DFT results

plutonium trichloride (PuCl3) [P63/m, #176], neutral helium in an interstitial position, 24-atom supercell, Pu-rich conditions by optPBE-vdW (remark: doubtful: it includes the strain energy of another functional's geometry) -> formation energy 0.10 eV
CsCl-type rhodium aluminide, titanium incorporated on the rhodium sublattice, 1/16 substitution by DFT-PBEsol -> substitution energy 2.33 eV
Mn5FeCo6 [Cmmm], neutral Co vacancy (next to 2 Fe and 6 Mn), 36-atom cell, from the pure elements by DFT (r2SCAN) -> formation energy 2.57 eV
Ti3CN2 [P4/nmm, #129], neutral vacant nitrogen site (site 2 of 2), supercell of 48 atoms by MS-B86bl -> density of states within about 0.4 eV of the Fermi level 0.322 states/eV per atom
ScInAl2N4 [C2/m] by r2SCAN+rVV10 -> formation energy -1.20 eV per atom
Bi2Fe4O9 [Pbam] by DFT-PBEsol (remark: not the ground state; doubtful) -> formation energy -1.22 eV per atom
Eu2O2S (11-20) surface [P-3m1, #164], 5.8 Å thick film by DFT-PBEsol -> surface energy 1.06 J/m²
Mn2AlGaGe2 [Imma, #74] by DFT (r2SCAN) -> mean distance from Al to its 9 nearest neighbours 2.668 Å
AgSn2Sb3 [Cc, #9], silicon incorporated on the tin sublattice (site 2 of 2), 1/12 substitution by DFT-PBEsol -> density of states within about 0.4 eV of the Fermi level 0.182 states/eV per atom
LaSm3N4 [Pm-3m] by DFT-PBEsol -> formation energy -1.26 eV per atom
La6GeTe3S2 [C2/m, #12] by DFT (r2SCAN) -> density of states within about 0.4 eV of the Fermi level 0.460 states/eV per atom
Sc2S2Te (010) surface [Immm, #71], 10.1 Å thick film by HISS -> computed smallest direct gap 2.631 eV